Formula, Case, Functional, Remark, "Free-surface segregation energy, ΔE_seg^FS, relative to substitutional solute in bulk Cu, for the lowest-energy site on either fracture surface (negative = segregation favored) [eV]"
ruthenium at a Σ = 17 (410)[001] symmetrical tilt boundary in an fcc copper bicrystal, one segregated atom for every 0.79 nm² of boundary, r2SCAN meta-GGA, not checked against measurements, -0.04